formula  case  theory  remark  PL band width W(0 K) for electron capture by the +1 state [eV]
beta-CSi  Ag_{Si}, total magnetic moment 2 μB for q = +1 and 3 μB for q = 0  DD-r2SCAN  such values missed their lab check  0.31